First-principles data

We ran DFT (PBEsol) on YScCu2O2S2 [P4mm, no. 99] (remark: doubtful: two programs disagree under PBEsol) and found that its static dielectric constant ε_0 is 30.9.

We ran PET-MAD-S 1.6 (machine-learned potential) on BaAsF [Cmcm, no. 63] (biaxially strained by +2% in the (001) plane, cell otherwise fixed) and found that its strain-induced change in total energy is 6.263 meV per atom and its mean in-plane stress (negative in compression) is 1.962 GPa.

When In2Ga3BN6 [Pmm2, no. 25] is calculated with hybrid DFT (HSE06), the theoretical smallest valence-to-conduction band gap at the same k-point is 1.781 eV and the harmonic mean of the directional hole effective masses is 0.459 m_e.

When HfNbSi2C4 [P3m1, no. 156] (biaxially strained by -2.25% in the (0001) plane, cell otherwise fixed) is calculated with hybrid DFT (HSE06), the N(E) within ~0.2 eV of E_F is 0.347 states/eV per atom, the strain-induced change in total energy is 18.23 meV per atom and the mean in-plane stress (negative in compression) is -10.88 GPa.

When eta-Ti3N2 is calculated with DFT (PBEsol) (remark: without LO-TO splitting), the ω_max(Γ) is 562 cm⁻¹.

We ran DFT (PBEsol) on ordered Rb0.6K0.4I [Immm, no. 71] and found that its ΔH_f is -1.58 eV/atom.

When TiClBr3 [Cc, no. 9] is calculated with r2SCAN+D3(BJ), the theoretical energy band gap is 1.99 eV.

When LiScS2 [P-3m1, no. 164] is calculated with DFT (r2SCAN), the ΔH_f is -2.02 eV/atom.

When CaZn4 [I4/mmm, no. 139] (fixed CaAl4 cell) is calculated with DFT (r2SCAN), the ρ_ab (phonon-limited, 300 K) is 19.00 μΩ cm, the phonon resistivity ρ_ph parallel to c at room temperature is 24.31 μΩ cm, the λ_e-ph is 0.831 and the electronic mean free path at room temperature is 4.973 nm.

When Mg4Se3O5 [R3, no. 146] is calculated with DFT (r2SCAN), the ΔH_f is -1.46 eV/atom.

We ran DFT (r2SCAN) on L12 Mn3Ge [Pm-3m] (+2.4% uniaxial strain along [001]) and found that its atomic volume is 13.7 A^3/atom.

When kesterite Ag2ZnSiS4 is calculated with HISS, the atomic volume is 20.8 A^3/atom.